DFT results

compound & space group & system & method & remark & result \\
\hline
unpassivated clean AlSb(110) surface & - & neutral Sn atom on Al's site, 1.61 nm² surface cell & HSE06-D3(BJ)//r2SCAN+rVV10 & r2SCAN+rVV10 missed its lab check; its electronic state is in doubt & surface segregation energy from the 6th atomic layer, negative if favorable -0.97 eV; energy change on moving the atom from the sixth layer to the second layer -0.34 eV; ΔE$_{seg}$(L6→L3), negative for favourable segregation -0.30 eV; segregation energy from the sixth to the fourth atomic layer, negative if favourable -0.21 eV \\
diamond (C) & - & Be–N defect pair (BeC–NC), most stable configuration of each charge state & HSE & - & thermodynamic transition level ε(+1/0) relative to the valence band maximum at a hydrostatic volumetric strain of -1.5% 0.154 eV; thermodynamic transition level ε(+1/0) relative to the valence band maximum at a hydrostatic volumetric strain of +1.5% 0.182 eV; ε(+1/0) − E$_{VBM}$ for the lowest-energy orientation under [110] uniaxial stress at -1% strain 0.084 eV; ε(+1/0) − E$_{VBM}$ for the lowest-energy orientation under [110] uniaxial stress at +1% strain 0.107 eV \\
step CH$_{4}$* → CH$_{3}$* + H* on CH$_{3}$-precovered RhAl(110) (Al/Rh termination, 7.9 CH$_{3}$ nm⁻²) & - & surface cell area 1.01 nm² & RPBE//rev-vdW-DF2 & not checked against measurements & reaction energy at infinite separation of the adsorbed species 2.42 eV \\
amorphous GaZnO_x (Ga/Zn = 1/1) & - & Zn atom (bonded to 4 O at 1.94 to 2.14 Å) (the lower in coupling of 2 such), quenched structure 4, no defects & r2SCAN with semicore states & such values missed their lab check; a learned potential made the glass & ⁶⁷Zn quadrupolar coupling constant C_Q 18.6 MHz \\
dicobalt hexacarbonyl tert-butylacetylene adsorbed on chlorinated rutile TiO2(110), with 2.6 terminal Cl and 2.6 bridging Cl per nm² & - & coverage 0.44 per nm², intact & rev-vdW-DF2//r2SCAN+rVV10 & not checked against measurements; depends on the slab's thickness & binding energy to the surface (negative if bound) -1.05 eV \\
monoclinic HfO$_{2}$ & - & Lu incorporated on the Hf sublattice (LuHf), charge 0, spin 1/2, about C1 symmetry, nucleus: O with 2 Hf at 2.01 to 2.03 Å and 1 Lu at 2.24 Å, 2.85 Å from the atom with the most spin & r2SCAN on HSE06 geometries & a lower, rearranged state exists & oxygen-17 quadrupole coupling constant (QCC) 1.29 MHz; Voronoi atomic spin population ρ 0.043 electrons \\
2H-MoS$_{2}$ & - & N–P defect pair (NS–PS), 2H structure, cell fixed at measured values, net charge 0, local symmetry C_3v & RPBE & the structure may be metastable in r2SCAN & ⟨d(N–Mo)⟩ over 3 Mo neighbors of the defect N 2.008 angstrom; d(P–N) at the defect 2.055 angstrom \\
Rh(CF$_{3}$C(O)CC(CF$_{3}$)O)* on Rh(100) & - & - & rev-vdW-DF2 & this method missed its lab check; a bond is so stretched that an adsorbate may be little more than its pieces; a ligand is bound by another atom than usual & formation energy with Rh(s), H$_{2}$O(g), CH$_{4}$(g), HF(g) and H$_{2}$(g) as reference species 9.14 eV \\
NaCl-type AlN with 8.33% Sr and 8.33% Sn substitution on the cation sublattice & - & relaxed lattice parameters and positions (zero stress), one Al$_{40}$Sr$_{4}$Sn$_{4}$N$_{48}$ SQS, no configurational averaging & r2SCAN+rVV10 & - & volume/cation 18.91 Å^3 \\
amorphous SiO2 on amorphous InGaZnO4 (model 2) & - & Si atom (bonded to 3 O at 1.63 to 1.64 Å and 1 N at 1.70 Å; bonded to the added N; 5.7 Å into the amorphous SiO2 from the other interface) at an O vacancy with added NH (charge 0; 6.3 Å into the amorphous SiO2 from the interface) in a stack & PBEsol ΔSCF on HSE06 geometries & atoms' shifts narrowly missed their lab check; one small model of the interface; the frozen core made Si's shifts 12% too large in test molecules & Si 2p binding energy shift with respect to the same atom without the defect -0.37 eV; ΔE$_{B}$^initial(Si 2p) vs. the same atom without the defect -0.26 eV; core-hole screening contribution to the Si 2p shift with respect to the same atom in the absence of the defect -0.11 eV \\
a-In–Ga–Zn–O with cation ratio In:Ga:Zn = 5:1:3 & - & Zn atom (bonded to 5 O; 3.35 Å from the defect) at interstitial H (charge -1; as H on metal; nearest metals Zn at 1.7 Å, In at 1.9 Å, Zn at 2.5 Å, Ga at 2.9 Å and In at 3.2 Å) & r²SCAN & such values missed their lab check; a learned potential made the glass; usually not the lowest form at this charge & ⁶⁷Zn quadrupolar coupling constant C_Q 15.4 MHz; asymmetry η$_{Q}$ of the quadrupole coupling tensor 0.21 \\
gas-phase protolysis SiH(N(CH3)2)3 + PH3 → CH3N(CH3)Si(N(CH3)2)(PH2)N(CH3)CH3 + H2 & - & - & PW6B95-D3(BJ)//ωB97X-D3(BJ) & the same calculation in ωB97M-V missed its lab check on activation energies & enthalpy of activation at 298 K (singlet pathway, from separated reactants) 231.6 kJ/mol \\
conversion of surface-bound CH$_{3}$CH$_{2}$I to surface-bound CH$_{2}$CH$_{2}$I and one H adatom on Mo(110) with acac preadsorbed at an areal density of 2.3 nm⁻² & - & 1.75 nm² cell, acac: acetylacetonate & r2SCAN+rVV10//rev-vdW-DF2 & the same calculation in rev-vdW-DF2 missed its lab check on clean surfaces' barriers; the layer has a lower arrangement that the search missed; the path may rise further; only an estimate, as no saddle converged; a reactant or product has no intact minimum; further bonds break past the saddle & energy barrier for the surface reaction from the adsorbed initial state 0.18 eV \\
HfZrO$_{4}$ & Pc & Al–N defect pair (AlHf–NO), polar orthorhombic phase, Hf and Zr in alternate (001) planes, charge +1, spin 1/2, on the O site with 2 Hf and 1 Zr at a mean 2.11 Å, about C1 symmetry, nucleus: Hf with 7 O at 2.08 to 2.29 Å, 3.13 Å from the atom with the most spin & r2SCAN on HSE06 geometries & the isotropic part lacks core polarization & ¹⁷⁷Hf Fermi contact hyperfine interaction 25.0 MHz; ¹⁷⁷Hf anisotropic hyperfine parameter b (A∥ = a + 2b) 2.08 MHz \\
wurtzite-phase AlN in which 4.17% of the anions are replaced by carbon and 4.17% by oxygen & - & unstressed, Al$_{48}$C$_{2}$N$_{44}$O$_{2}$ simulation cell, polarization switching of 48 f.u. along the lowest unconstrained path identified & r2SCAN+rVV10 & not checked against measurements & energy barrier to polarisation reversal, ΔE$_{b}$ 85.0 meV per formula unit \\
Ta$_{4}$N$_{3}$ & I4/mmm & Fe incorporated on the Ta sublattice (FeTa), vacancy-ordered rock-salt structure, lowest-energy inequivalent site & PBEsol on r2SCAN geometries & not checked against measurements & defect formation energy of dissolved Fe, chemical potentials fixed by bulk Fe and bulk Ta 1.88 eV \\